Calculated properties

| crystal | system | theory | remark | result |
|---|---|---|---|---|
| HF/H3O⁺ attack on the Si-N bond of Si(OH)2-NH in the cyclic Si3N4 model cluster Si(OH)2NH(SiH2NH) in aqueous solution | associative mechanism, 3 additional explicit waters, preformed etchant complex at 1 mol/L | LC-ωPBE-D3(BJ)/SMD//B3LYP-D4 | this method missed its lab check | ΔGRC relative to isolated reactants (T = 25 °C) -12.8 kJ mol⁻¹ |
| OH⁻-mediated Si–Si scission of SiH3-SiH3 (a cluster representing silicon) in aqueous medium | 4 added explicit waters, c(etchant) = 1 mol/L, along the associative path | PBE0-D3(BJ)/SMD//B3LYP-D4 | this method missed its lab check | ΔGRC relative to isolated reactants (T = 25 °C) 29.1 kJ mol⁻¹; ΔG of TS1 for Si-O bond formation at 25 °C with respect to the separate reactants 45.8 kJ mol⁻¹; ΔG of the first intermediate (adduct) vs. separated reactants at 25 °C 36.7 kJ mol⁻¹; G(TS2) − G(separated reactants) for the Si–Si bond-breaking step at 25 °C 49.5 kJ mol⁻¹; ΔG of the second intermediate vs. separated reactants (bond broken, new group bound to the center, 25 °C) 32.9 kJ mol⁻¹; relative Gibbs energy of the third transition state (hydrogen transfer, 25 °C, separated reactants = 0) 30.2 kJ mol⁻¹ |
| aqueous cleavage of the Si-Si bond of SiHF-Si on an edge of a ten-atom silicon cage capped with H, as on a (100) face (a cluster model of silicon), by water (helped by NH3) | 3 added explicit waters, c(etchant) = 1 mol/L, along the associative path | LC-ωPBE-D3(BJ)/SMD//B3LYP-D4 | this method missed its lab check | ΔGRC relative to isolated reactants (T = 25 °C) 25.9 kJ mol⁻¹; relative Gibbs energy of TS1 (Si-O bond forming and H transfer, 25 °C, separated reactants taken as zero) 22.8 kJ mol⁻¹; ΔG of the first intermediate (adduct) vs. separated reactants at 25 °C 16.7 kJ mol⁻¹; ΔG of the second intermediate vs. separated reactants (bond broken, new group bound to the center, 25 °C) 35.7 kJ mol⁻¹; relative Gibbs energy of the third transition state (hydrogen transfer, 25 °C, separated reactants = 0) 36.2 kJ mol⁻¹; ΔG(separated reactants → product complex) at 25 °C -57.3 kJ mol⁻¹ |
| the aqueous oxidation of the Ge-Ge bond of GeH(OH)2-GeH3 (a cluster model of germanium) by H2O2 with HF | 3 further explicit waters, etchant at 1 mol/L, its parts already together, multistep oxidation | ωB97M-V/SMD//B3LYP-D4 | this method missed its lab check | ΔGRC relative to isolated reactants (T = 25 °C) 19.8 kJ mol⁻¹; relative Gibbs energy of TS1 (Ge-O bond forming and H transfer, 25 °C, separated reactants taken as zero) 112.2 kJ mol⁻¹; ΔG of the first intermediate (adduct) vs. separated reactants at 25 °C 40.6 kJ mol⁻¹; G_rel(TS2) at 25 °C (Ge–F bond making, isolated reactants = 0) 88.6 kJ mol⁻¹; second-intermediate free energy referenced to the free reactants (adduct, 25 °C) 72.9 kJ mol⁻¹; Gibbs energy of the third transition state relative to the separated reactants (Ge-O forms, Ge-Ge breaks, O-O breaks and 2 H transfers, 25 °C) 116.0 kJ/mol |
| Si–O bond cleavage in Si(OH)2F-OSiH3 (a cluster model of SiO2) by HF in aqueous solution | 1 extra explicit H2O, 1 M etchant, associative mechanism | PBE0-D3(BJ)/SMD//B3LYP-D4 | this method missed its lab check | ΔGRC relative to isolated reactants (T = 25 °C) 16.9 kJ mol⁻¹; Gibbs energy change at 25 °C on going from the separated reactants to transition state 1 (Si-F formation accompanied by 2 H transfers) 59.1 kJ mol⁻¹; ΔG of the first intermediate (adduct) vs. separated reactants at 25 °C 21.2 kJ mol⁻¹; Gibbs free energy of TS2 (2 H transfers) relative to the separated reactants at 25 °C 59.0 kJ mol⁻¹; second-intermediate free energy referenced to the free reactants (adduct, 25 °C) 38.5 kJ mol⁻¹; ΔG(separated reactants → product complex) at 25 °C 8.1 kJ mol⁻¹ |
| the aqueous cleavage of the Si-H bond of SiH2(NH2)-H (a cluster model of hydrogen-rich nitride or polysilazane) by F⁻ | 3 further explicit waters, etchant at 1 mol/L, associative path | ωB97M-V/C-PCM//B3LYP-D4 | this method missed its lab check | ΔGRC relative to isolated reactants (T = 25 °C) 30.0 kJ mol⁻¹; ΔG of TS1 for Si-F bond formation at 25 °C with respect to the separate reactants 45.7 kJ mol⁻¹; ΔG of the first intermediate (adduct) vs. separated reactants at 25 °C 35.3 kJ mol⁻¹; relative Gibbs energy of TS2 (hydrogen transfer, 25 °C, separated reactants as zero) 45.2 kJ mol⁻¹; second-intermediate free energy referenced to the free reactants (adduct, 25 °C) 33.5 kJ mol⁻¹; TS3 free energy referenced to the free reactants (Si-O bond making, 25 °C) 61.6 kJ mol⁻¹ |
| wet-etch step in which aqueous OH⁻ breaks the Si-O bond of the SiO2 cluster model Si(OSiH3)(OH)2-OSiH3 | 1 extra explicit H2O, 1 M etchant, associative mechanism | ωB97M-V/SMD//B3LYP-D4 | this method missed its lab check; with so few waters the separated reactants lie too high, so the etchant seems too reactive | ΔGRC relative to isolated reactants (T = 25 °C) -31.6 kJ mol⁻¹; relative Gibbs energy of TS1 (Si-O bond forming and H transfer, 25 °C, separated reactants taken as zero) 20.0 kJ mol⁻¹; ΔG(INT) vs. separated reactants (adduct, 25 °C) -29.3 kJ mol⁻¹; ΔG_TS2 relative to the free reactants (Si-O breaking, T = 25 °C) -1.5 kJ mol⁻¹; ΔG(separated reactants → product complex) at 25 °C -31.0 kJ mol⁻¹ |
| Si–N bond cleavage in the silicon nitride cluster model Si(NHSiH3)(NH2)2-NH2 by two HF molecules in aqueous solution | associative mechanism, 3 additional explicit waters, preformed etchant complex at 1 mol/L | ωB97M-V/SMD//B3LYP-D4 | this method missed its lab check | ΔGRC relative to isolated reactants (T = 25 °C) -13.9 kJ mol⁻¹; ΔG of TS1 for Si-F bond formation at 25 °C with respect to the separate reactants -0.1 kJ mol⁻¹; ΔG of the first intermediate (adduct) vs. separated reactants at 25 °C -48.9 kJ mol⁻¹; second-intermediate free energy referenced to the free reactants (adduct, 25 °C) -48.9 kJ mol⁻¹; Gibbs free energy of TS2 (2 H transfers) relative to the separated reactants at 25 °C -41.2 kJ mol⁻¹; ΔG(separated reactants → adduct IM3) at 25 °C -78.6 kJ mol⁻¹ |
| the aqueous cleavage of the Ge-O bond of Ge(OH)3-OSiH3 (a cluster model of SiGe's oxide) by water | 2 further explicit waters, in pure water, associative path | r2SCAN-D4/SMD//B3LYP-D4 | this method missed its lab check | ΔGRC relative to isolated reactants (T = 25 °C) 10.4 kJ mol⁻¹; ΔG of the first intermediate (adduct) vs. separated reactants at 25 °C 19.4 kJ mol⁻¹; second-intermediate free energy referenced to the free reactants (adduct, 25 °C) 41.3 kJ mol⁻¹; Gibbs energy ΔG of transition state 3 (involving 2 hydrogen transfers) at 25 °C referenced to the reactants at infinite separation 41.6 kJ mol⁻¹; ΔG(separated reactants → adduct IM3) at 25 °C 36.0 kJ mol⁻¹; ΔG(separated reactants → product complex) at 25 °C 16.2 kJ mol⁻¹ |
| the aqueous oxidation of the Ge-Si bond of GeH(OH)2-SiH3 (a cluster model of SiGe) by H2O2 with NH3 | 3 further explicit waters, etchant at 1 mol/L, its parts already together, multistep oxidation | LC-ωPBE-D3(BJ)/SMD//B3LYP-D4 | this method missed its lab check | ΔGRC relative to isolated reactants (T = 25 °C) 22.4 kJ mol⁻¹; relative Gibbs energy of TS1 (Si-O bond forming and H transfer, 25 °C, separated reactants taken as zero) 51.5 kJ mol⁻¹; free energy of the intermediate before bond cleavage with respect to the isolated reactants at 25 °C 47.3 kJ mol⁻¹; Gibbs energy of the second transition state relative to the separated reactants (Ge-O forms, Ge-Si breaks, O-O breaks and 2 H transfers, 25 °C) 82.0 kJ/mol; ΔG(separated reactants → product complex) at 25 °C -425.9 kJ mol⁻¹ |
| aqueous cleavage of the Si-O bond of Si(OSiH3)2(CH3)-OSiH3 (a cluster model of a low-k organosilicate) by water (helped by acetic acid) | 3 added explicit waters, c(etchant) = 1 mol/L, along the associative path | PBE0-D3(BJ)/SMD//B3LYP-D4 | this method missed its lab check | ΔGRC relative to isolated reactants (T = 25 °C) 23.2 kJ mol⁻¹; ΔG(INT) vs. separated reactants (adduct, 25 °C) 81.0 kJ mol⁻¹; ΔG‡ of TS2 (Si–O scission with 2 H transfers, 25 °C) measured from the separated reactants 91.1 kJ mol⁻¹; ΔG(separated reactants → product complex) at 25 °C 27.5 kJ mol⁻¹ |
| the aqueous oxidation of the Ge-Si bond of GeH2(OH)-SiH3 (a cluster model of SiGe) by peracetic acid with HF | 3 further explicit waters, etchant at 1 mol/L, its parts already together, multistep oxidation | LC-ωPBE-D3(BJ)/SMD//B3LYP-D4 | this method missed its lab check | ΔGRC relative to isolated reactants (T = 25 °C) 16.3 kJ mol⁻¹; ΔG of TS1 for Si-O bond formation at 25 °C with respect to the separate reactants 89.7 kJ mol⁻¹; free energy of the intermediate before bond cleavage with respect to the isolated reactants at 25 °C 67.6 kJ mol⁻¹; Gibbs energy of the second transition state relative to the separated reactants (Ge-O forms, Ge-Si breaks, O-O breaks and 3 H transfers, 25 °C) 105.7 kJ/mol; ΔG(separated reactants → product complex) at 25 °C -434.7 kJ mol⁻¹ |
| F⁻ attack on a VO(OH)2-OVO(OH)2 cluster representing V2O5 with V–O bond rupture in aqueous medium | 3 additional explicit water molecules, 1 M etchant, pathway in which the metal first binds the incoming group | PBE0-D3(BJ)/SMD//B3LYP-D4 | this method missed its lab check; a structure keeps a stray imaginary mode; includes the metal's uptake of water; the metal may hold too few waters; forms with a further bridge, which can be much lower, were left out | ΔGRC relative to isolated reactants (T = 25 °C) -13.9 kJ mol⁻¹ |
| wet-etch step in which aqueous HF2⁻ breaks the Si-Ge bond of the SiGe cluster model Si(OH)2F-GeH3 | 3 added explicit waters, c(etchant) = 1 mol/L, along the associative path | r2SCAN-D4/SMD//B3LYP-D4 | this method missed its lab check | ΔGRC relative to isolated reactants (T = 25 °C) 6.4 kJ mol⁻¹; ΔG of TS1 for Si-F bond formation at 25 °C with respect to the separate reactants 22.0 kJ mol⁻¹; ΔG of the first intermediate (adduct) vs. separated reactants at 25 °C 5.3 kJ mol⁻¹; ΔG_TS2 relative to the free reactants (Si-Ge breaking, T = 25 °C) 35.3 kJ mol⁻¹; ΔG of the second intermediate vs. separated reactants (bond broken, new group bound to the center, 25 °C) 2.0 kJ mol⁻¹; Gibbs energy ΔG of transition state 3 (involving 3 hydrogen transfers) at 25 °C referenced to the reactants at infinite separation 0.5 kJ mol⁻¹ |
| the aqueous cleavage of the Si-O bond of Si(OH)2F-OSi(OH)3 (a cluster model of SiO2) by H3PO4 | 1 further explicit water, etchant at 1 mol/L, associative path | LC-ωPBE-D3(BJ)/SMD//B3LYP-D4 | this method missed its lab check | ΔGRC relative to isolated reactants (T = 25 °C) 1.5 kJ mol⁻¹; ΔG of the first intermediate (adduct) vs. separated reactants at 25 °C 17.8 kJ mol⁻¹; relative Gibbs energy of TS2 (hydrogen transfer, 25 °C, separated reactants as zero) 47.6 kJ mol⁻¹; second-intermediate free energy referenced to the free reactants (adduct, 25 °C) 47.6 kJ mol⁻¹; G(TS3, Si-O breaking) − ΣG(isolated reactants) at 25 °C 53.8 kJ mol⁻¹; ΔG(separated reactants → product complex) at 25 °C 22.2 kJ mol⁻¹ |
| the aqueous cleavage of the Ge-O bond of Ge(OH)-OGeOH (a cluster model of GeO) by acid hydrolysis with H3O⁺ | 3 further explicit waters, etchant at 1 mol/L, associative path | LC-ωPBE-D3(BJ)/SMD//B3LYP-D4 | this method missed its lab check | ΔGRC relative to isolated reactants (T = 25 °C) 23.4 kJ mol⁻¹; ΔG of TS1 for Ge-O bond formation at 25 °C with respect to the separate reactants 29.3 kJ mol⁻¹; ΔG of the first intermediate (adduct) vs. separated reactants at 25 °C -1.3 kJ mol⁻¹; relative Gibbs energy of TS2 (hydrogen transfer, 25 °C, separated reactants as zero) 4.6 kJ mol⁻¹; second-intermediate free energy referenced to the free reactants (adduct, 25 °C) -8.9 kJ mol⁻¹; ΔG(separated reactants → adduct IM3) at 25 °C 18.3 kJ mol⁻¹ |
| H2O2-mediated Ge–O bond scission in the SiGe model cluster Ge(SiH3)3-OH in water without cleavage of the etchant's O–O bond | direct mechanism with no adduct intermediate, 3 additional explicit waters, etchant concentration 1 mol/L | ωB97M-V/SMD//B3LYP-D4 | this method missed its lab check | ΔGRC relative to isolated reactants (T = 25 °C) 21.2 kJ mol⁻¹; ΔG‡ relative to separated reactants (Ge-O forming, Ge-O breaking, 4 H transfers, 25 °C) 100.9 kJ mol⁻¹; ΔG(separated reactants → product complex) at 25 °C 18.8 kJ mol⁻¹ |
| the aqueous oxidation of the Ge-Si bond of Ge(OH)2-Si on an edge of a ten-atom cage cut from silicon and capped with H, as on a (100) face, with Si elsewhere (a cluster model of SiGe) by H2O2 | 3 further explicit waters, etchant at 1 mol/L, multistep oxidation | PBE0-D3(BJ)/SMD//B3LYP-D4 | this method missed its lab check | ΔGRC relative to isolated reactants (T = 25 °C) 10.2 kJ mol⁻¹; Gibbs energy change at 25 °C on going from the separated reactants to transition state 1 (Si-O formation accompanied by 2 H transfers) 73.0 kJ mol⁻¹; ΔG(IM1) vs. separated reactants (bond intact, 25 °C) 58.7 kJ mol⁻¹; Gibbs energy of the second reaction intermediate referenced to the infinitely separated reactants (after bond scission, with no group in its place, 25 °C) 53.4 kJ mol⁻¹; Gibbs energy of the third transition state relative to the separated reactants (Ge-O forms, O-O breaks and 2 H transfers, 25 °C) 79.5 kJ/mol; ΔG(separated reactants → product complex) at 25 °C -401.0 kJ mol⁻¹ |
| Si-C bond scission in Si(OSiH3)(OH)2-CH3 (low-k SiCOH cluster model) by aqueous OH⁻ in the presence of N(CH3)4⁺ | associative mechanism, 3 additional explicit waters, preformed etchant complex at 1 mol/L | ωB97M-V/SMD//B3LYP-D4 | this method missed its lab check | ΔGRC relative to isolated reactants (T = 25 °C) -12.4 kJ mol⁻¹; ΔG of TS1 for Si-O bond formation at 25 °C with respect to the separate reactants 39.5 kJ mol⁻¹; ΔG(INT) vs. separated reactants (adduct, 25 °C) 23.8 kJ mol⁻¹; Gibbs free energy of TS2 (Si–C bond cleavage with H transfer) relative to the separated reactants at 25 °C 118.8 kJ mol⁻¹; ΔG(separated reactants → product complex) at 25 °C -111.8 kJ mol⁻¹ |
| the aqueous cleavage of the Si-O bond of Si(OSiH3)3-OSiH3 (a cluster model of SiO2) by water (helped by NH3) | 3 further explicit waters, etchant at 1 mol/L, associative path | r2SCAN-D4/SMD//B3LYP-D4 | this method missed its lab check | ΔGRC relative to isolated reactants (T = 25 °C) 35.4 kJ mol⁻¹; relative Gibbs energy of TS1 (Si-O bond forming and H transfer, 25 °C, separated reactants taken as zero) 67.5 kJ mol⁻¹; ΔG(INT) vs. separated reactants (adduct, 25 °C) 28.7 kJ mol⁻¹; ΔG_TS2 relative to the free reactants (Si-O breaking, T = 25 °C) 60.4 kJ mol⁻¹; ΔG(separated reactants → product complex) at 25 °C 8.6 kJ mol⁻¹ |
| the aqueous cleavage of the Si-O bond of Si(OSiH3)F2-OSiH3 (a cluster model of SiO2) by water | no further explicit waters, etchant at 1 mol/L, direct path with no adduct | ωB97M-V/C-PCM//B3LYP-D4 | this method missed its lab check | ΔGRC relative to isolated reactants (T = 25 °C) 13.0 kJ mol⁻¹; transition-state Gibbs energy measured from the separated reactants, for formation of one Si-O bond, breaking of another and transfer of H, 25 °C 127.1 kJ mol⁻¹; ΔG(separated reactants → product complex) at 25 °C 27.5 kJ mol⁻¹ |
| oxidation of the Si–Si bond in the silicon cluster model SiF3–SiH(SiH3)2 by aqueous peracetic acid | 3 more waters included explicitly, 1 mol dm⁻³ etchant, oxidation proceeds stepwise | LC-ωPBE-D3(BJ)/SMD//B3LYP-D4 | this method missed its lab check | ΔGRC relative to isolated reactants (T = 25 °C) 26.9 kJ mol⁻¹; relative Gibbs energy of TS1 (Si-O bond forming and H transfer, 25 °C, separated reactants taken as zero) 30.4 kJ mol⁻¹; ΔG(INT) vs. separated reactants (adduct, 25 °C) 23.3 kJ mol⁻¹; relative Gibbs energy of transition state 2 (separated reactants = 0), formation of 2 Si–O bonds, cleavage of Si–Si and O–O, 25 °C 65.3 kJ mol⁻¹; ΔG(separated reactants → product complex) at 25 °C -501.4 kJ mol⁻¹ |
| Si–Si scission by aqueous NH4⁺/HF2⁻ in SiH2(OH)-SiH3 (Si cluster model) | associative mechanism, 3 additional explicit waters, preformed etchant complex at 1 mol/L | DLPNO-CCSD(T)/CBS//B3LYP-D4 plus ωB97M-V/SMD solvation | this method missed its lab check | ΔGRC relative to isolated reactants (T = 25 °C) 27.9 kJ mol⁻¹; ΔG of the first intermediate (adduct) vs. separated reactants at 25 °C 22.3 kJ mol⁻¹; G_rel(TS2) at 25 °C (Si–F bond making, isolated reactants = 0) 71.2 kJ mol⁻¹; second-intermediate free energy referenced to the free reactants (adduct, 25 °C) 48.0 kJ mol⁻¹; relative Gibbs energy of transition state 3 (separated reactants = 0), Si–Si bond cleavage, 25 °C 80.1 kJ mol⁻¹; ΔG(isolated reactants → IM3) at 25 °C (bond broken and new group on the center in IM3) 49.1 kJ mol⁻¹ |
| hydrolysis of the Si–O bond of Si(CH3)(OH)2-OH (a low-k organosilicate cluster model) in aqueous solution | model with 3 extra explicit waters, reacting associatively in pure water | PBE0-D3(BJ)/SMD//B3LYP-D4 | this method missed its lab check | ΔGRC relative to isolated reactants (T = 25 °C) 9.0 kJ mol⁻¹; ΔG(INT) vs. separated reactants (adduct, 25 °C) 110.4 kJ mol⁻¹; ΔG(separated reactants → product complex) at 25 °C 8.4 kJ mol⁻¹ |